First-principles data

Si3As2I3 (P-3), (0001) surface / r²SCAN+rVV10 / semilocal ionisation energy: 5.55 eV / semilocal electron affinity: 3.64 eV
Cl₆Li₂Pd (Pnnm), (101) facet / r²SCAN+rVV10 / semilocal ionisation energy: 7.83 eV / semilocal electron affinity: 6.08 eV
alpha-Ga2O3 (R-3c), (11-20) surface, against: GaAs / r²SCAN+rVV10 / semilocal ionisation energy: 8.58 eV / semilocal electron affinity: 4.99 eV / barrier for electrons from GaAs without a hybrid: -0.89 eV / barrier for holes from GaAs without a hybrid: 3.45 eV / limiting barrier from GaAs without a hybrid: -0.89 eV [measured: Ga2O3 (β): electron affinity 4 eV (bulk)]
Cl₂TeTh (P2₁/m), (101̄) facet / r²SCAN+rVV10 / semilocal ionisation energy: 5.83 eV / semilocal electron affinity: 3.96 eV
BiO₆PbSb (P312), (0001) facet / r²SCAN+rVV10 / semilocal ionisation energy: 5.61 eV / semilocal electron affinity: 3.77 eV
tetragonal GeS2 (I-42d), (110) surface / r²SCAN+rVV10 / semilocal ionisation energy: 6.59 eV / semilocal electron affinity: 3.77 eV
As₂HgO₈Th (I4̄m2), (100) facet / r²SCAN+rVV10 / semilocal ionisation energy: 7.72 eV / semilocal electron affinity: 5.03 eV
Be4Te3Se (Pmn21), (100) surface / r2SCAN / semilocal ionisation energy: 5.39 eV / semilocal electron affinity: 2.66 eV
BiNaO₆Te (P312), (0001) facet / r²SCAN+rVV10 / semilocal ionisation energy: 6.96 eV / semilocal electron affinity: 5.09 eV
In₂O₆Te (P4₂/mnm), (110) facet / r²SCAN+rVV10 / semilocal ionisation energy: 8.11 eV / semilocal electron affinity: 6.71 eV
Cu3Al2Se4Br (I-4m2), (001) surface / r²SCAN+rVV10 / semilocal ionisation energy: 4.88 eV / semilocal electron affinity: 3.72 eV
Tl2Zn3Ga4S12 (I-4), (001) surface / r²SCAN+rVV10 / semilocal ionisation energy: 5.46 eV / semilocal electron affinity: 3.76 eV
BeGa2Se4 (I-4), (100) surface / r2SCAN / semilocal ionisation energy: 6.59 eV / semilocal electron affinity: 4.25 eV
Cl₆CoLiTl₂ (Fm3̄m), (210) facet / r²SCAN+rVV10 / semilocal ionisation energy: 6.85 eV / semilocal electron affinity: 5.52 eV
Ba₂C₆Cs₂Mg₃O₁₈ (R3̄), (0001) facet / r2SCAN / semilocal ionisation energy: 2.51 eV / semilocal electron affinity: -1.19 eV
CdAl2Te4 (P-42m), (100) surface / r²SCAN+rVV10 / semilocal ionisation energy: 6.25 eV / semilocal electron affinity: 4.33 eV